Hf$_3$ZrIr$_4$Sb$_4$ (space group P$\bar{4}$2m)
functional: PBEsol
bulk modulus: 154 GPa

ScCo$_2$Sn (space group P4/mmm)
functional: MACE-MPA-0 (machine-learned potential)
bulk modulus: 118 GPa

CuGa$_2$AsTe$_2$ (space group F222)
functional: PET-OMAD-S+D3(BJ) (machine-learned potential)
bulk modulus: 63 GPa

Fe$_4$Co$_2$PtNi$_9$ (space group Pmmm)
functional: PBEsol
bulk modulus: 230 GPa

HfAuZn4 (space group P6/mmm)
functional: PET-MAD-S 1.6 (machine-learned potential)
bulk modulus: 113 GPa

Ta$_2$TiNb$_{12}$ (space group I4/m)
functional: SevenNet-0 (machine-learned potential)
bulk modulus: 171 GPa

BiSb$_3$Se$_4$Te$_2$ (space group Cm)
functional: PET-MAD-S 1.6+D3(BJ) (machine-learned potential)
bulk modulus: 35 GPa

NbNiSi (space group Pnma)
functional: SevenNet-l3i5 (machine-learned potential)
bulk modulus: 203 GPa

Ca2ZnCdAs2 (space group P2/m)
functional: MACE-MPA-0 (machine-learned potential)
bulk modulus: 45 GPa

YGa$_2$ (space group P6/mmm)
functional: r2SCAN
bulk modulus: 82 GPa

NbMo$_4$ (space group I4/m)
functional: PET-OMat-S (machine-learned potential)
bulk modulus: 234 GPa

Zr$_2$Nb$_2$BiSb (space group Cmcm)
functional: PET-OMat-S (machine-learned potential)
bulk modulus: 114 GPa

BaMnAlIn2 (space group P4/mmm)
functional: PET-OMat-S (machine-learned potential)
bulk modulus: 48 GPa

Ba$_2$CaMgGe$_2$ (space group Pmc2$_1$)
functional: PET-OMAD-S (machine-learned potential)
bulk modulus: 32 GPa

MgHgZn$_2$SeS$_3$ (space group Cm)
functional: PBEsol
bulk modulus: 63 GPa

V2Co3Ni (space group C2)
functional: MACE-MPA-0 (machine-learned potential)
bulk modulus: 213 GPa

Ti$_2$HgCl$_4$ (space group C2/m)
functional: vdW-DF-cx
bulk modulus: 30 GPa

Y$_6$P$_5$Bi (space group C2/m)
functional: PET-OMAD-S (machine-learned potential)
bulk modulus: 82 GPa

MgHgPb$_2$S$_2$Se$_2$ (space group P2/m)
functional: MACE-MPA-0 (machine-learned potential)
bulk modulus: 44 GPa

Sc5PdNi4 (space group P4/mmm)
functional: SevenNet-0 (machine-learned potential)
bulk modulus: 107 GPa

Y$_6$AsPSb$_4$ (space group Cmmm)
functional: r2SCAN
bulk modulus: 69 GPa

Ga4SeSTe4 (space group Cm)
functional: PET-OMat-S (machine-learned potential)
bulk modulus: 21 GPa

Ba$_5$ZnCd$_5$ (space group Amm2)
functional: PET-OMat-S (machine-learned potential)
bulk modulus: 20 GPa

Mg$_2$Cd$_2$S$_3$Se (space group Pmmm)
functional: SOGGA11
bulk modulus: 78 GPa